Simulation summary

According to r2SCAN+rVV10, C3H6N7NaO2 (C2/c) has a shortest O–H bond length of 0.98 Å, a shortest C–H bond length of 1.08 Å, a shortest C–N bond length of 1.30 Å, a closest N–N contact distance of 1.31 Å and a shortest Na–O bond length of 2.32 Å.
According to r²SCAN, CoCuSn4 (P4/mmm) has a shortest Co–Sn bond length of 2.70 Å and a shortest Cu–Sn bond length of 2.74 Å.
According to r²SCAN, YMg3Cu2 (P63/mmc) has a shortest Mg–Cu bond length of 2.73 Å, a closest Mg–Mg contact distance of 2.88 Å and a shortest Y–Cu bond length of 3.02 Å.
According to r²SCAN, Pt5Y (P6/mmm) has a closest Pt–Pt contact distance of 2.65 Å and a shortest Y–Pt bond length of 3.06 Å.
According to r²SCAN, Pt3CoY2Si4 (P-4m2) has a shortest Co–Si bond length of 2.40 Å, a shortest Pt–Si bond length of 2.40 Å and a shortest Y–Si bond length of 3.13 Å.
At the r2SCAN+U level, CoInGaO4 (Imma) shows a shortest Ga–O bond length of 1.88 Å, a shortest Co–O bond length of 2.13 Å and a shortest In–O bond length of 2.15 Å.
At the r2SCAN+rVV10 level, C4H6CuO6 (P21/c) shows a shortest H–O bond length of 1.02 Å, a shortest H–C bond length of 1.09 Å, a shortest C–O bond length of 1.25 Å and a shortest Cu–O bond length of 1.92 Å.
At the r²SCAN level, Ni2MnY2 (Immm) shows a shortest Mn–Ni bond length of 2.53 Å and a shortest Y–Ni bond length of 2.88 Å.